{"formula": "the transition state of the gas-phase ligand exchange Ir(CH2CHCH2)(CO)3 + AlH3 → IrH(CO)3 + AlH2(CH2CHCH2)", "case": "singlet path", "xc": "ωB97X-D3(BJ)", "Al-C distance (forming bond) [Å]": 2.61, "Al-C Mayer bond order (forming bond)": 0.31}
{"formula": "clean (111) surface of copper", "case": "O atom (bonded to C and Hf, and to Cu of the surface; one of 2 alike) of intact adsorbed Hf(OMe)4, coverage 1.14 per nm²", "xc": "r2SCAN ΔSCF on r2SCAN+rVV10 geometries", "remark": "its lab check passed, but had no case like this", "core-level O 1s binding energy (from the Fermi level, calibrated to one measured line) [eV]": 531.07}
{"formula": "Si adatom on bcc Mo(100), one per surface cell", "case": "159 Å² surface cell", "xc": "r2SCAN meta-GGA", "remark": "the bare face reconstructs in this cell", "mean Mo-Si bond length between added atoms and the substrate [Å]": 2.57}
{"formula": "amorphous InGaZnO_x (In/Ga/Zn molar ratio 1/3/2)", "case": "O atom (bonded to 2 Ga and 1 Zn; 2.63 Å from the defect) at an O vacancy holding one H (charge +1; as H on metal; the missing O was bonded to 2 Ga and 1 Zn; nearest metals Ga at 1.7 Å, Zn at 1.9 Å, Ga at 2.1 Å, Ga at 2.9 Å and In at 3.5 Å)", "xc": "r2SCAN meta-GGA", "remark": "not checked against measurements; a learned potential made the glass; without the cell's charged background, about 0.2 eV higher per unit of positive charge; with the core hole its sign may differ", "initial-state O 1s binding-energy shift (relative to its element's mean in the defect-free film) [eV]": -0.06, "initial-state O 1s binding-energy shift (relative to the same atom without the defect) [eV]": -0.19}
{"formula": "a-InGaO (In:Ga = 1:2)", "case": "O atom (bonded to 1 In and 2 Ga; 3.21 Å from the defect) at an O vacancy (charge +2; the missing O was bonded to 1 In and 2 Ga; nearest metals Ga at 1.8 Å, Ga at 2.2 Å, In at 2.7 Å, Ga at 3.5 Å and Ga at 3.5 Å)", "xc": "LAK on r2SCAN geometries", "remark": "such values missed their lab check; a learned potential made the glass; includes a lasting rearrangement of the glass", "quadrupole coupling C_Q of ¹⁷O [MHz]": 5.92}
{"formula": "(Bi, Li) co-doped SrTiO₃ perovskite (1 Bi and 1 Li on Sr sites per 4 f.u.)", "case": "lowest arrangement found, stress-free, space group Pm", "xc": "DD-PBE0 on r2SCAN+rVV10 geometries", "remark": "not checked against measurements", "calculated band gap [eV]": 3.87}
{"formula": "clean NiSi(010) surface (indexed in Pnma with b as the shortest axis)", "case": "surface Ni atom (bonded to 4 Si, and to Si of the adsorbate; level with the adsorbate-free surface's top heavy atom) beside reacted SiCl2 (split into ClSi (on Ni and Si) and Cl (on Si)), coverage 0.89 per nm²", "xc": "RPBE ΔSCF on r2SCAN+rVV10 geometries", "remark": "its lab check passed, but had no case like this; the thin slab distorts; the surface is metastable, as it has a lower form; other products may be lower", "core-level Ni 2p3/2 binding-energy shift (relative to the substrate's own line) [eV]": -0.42}
{"formula": "Si(100)-(2×1), with one F on each dimer atom", "case": "Cl atom (in Cl3Zr; bonded to Zr; one of 3 alike) of reacted ZrCl4 (split into Cl3FZr (with F from the slab, on F) and Cl (on Si)), coverage 0.85 per nm²", "xc": "r2SCAN on r2SCAN+rVV10 geometries", "remark": "other products may be lower", "Bader charge of Cl (ground state) [e]": -0.57, "Bader charge of Cl (with the core hole, counting its charge) [e]": 0.12, "adsorbate's gain of Bader electrons with the core hole (which overstates the charge transfer)": 0.14, "range of the initial-state Cl 2p3/2 shifts over the like atoms (highest less lowest) [eV]": 0.09}